Simulation summary

compound	symmetry	case	theory	mean-field T_C from linear-response exchange parameters [K]	Weiss temperature from linear-response exchange parameters [K]	width of the magnon spectrum calculated by linear response [meV]	D_sw (linear response) [meV Å²]
hexagonal Fe3Zr2Si	P63/mmc, #194	transition: Curie	r2SCAN linear response	1106	1106	629	695